Computed values

* La2MgSnO6 in P21/c: DFT (r2SCAN) computed least direct gap 5.05 eV
* actinium hafnium oxide (Ac₂Hf₂O₇) in Fd-3m: hybrid DFT (HSE06) computed least direct gap 5.94 eV, computed band gap with spin-orbit coupling 5.80 eV, density 9.33 g/cm³, energy above competing phases -51 meV/atom
* sodium aluminum sulfide (NaAlS₂) in R-3m: hybrid DFT (HSE06) computed least direct gap 4.11 eV
* SrGe3SiO9 in P3: hybrid DFT (HSE06) computed least direct gap 5.35 eV, density 4.56 g/cm³
* Ruddlesden–Popper Ti₂Sr₃O₇: hybrid DFT (HSE06) computed least direct gap 3.76 eV, computed band gap with spin-orbit coupling 3.47 eV, density 5.08 g/cm³, energy above competing phases -2 meV/atom; vs lab value: band gap = 3.2 eV (layered perovskite)
* Mg₃K₄Rb₂Si₃Te₆Se₆ in P-42₁m: hybrid DFT (HSE06) computed least direct gap 2.24 eV, computed band gap with spin-orbit coupling 2.08 eV
* SnHPO3 in P-3: hybrid DFT (HSE06) computed least direct gap 4.85 eV, computed band gap with spin-orbit coupling 3.74 eV
* magnesium zinc titanium oxide (Mg₆Zn₈Ti₉O₃₂) in R-3m: r²SCANh computed least direct gap 4.05 eV, density 4.54 g/cm³, energy above competing phases 2 meV/atom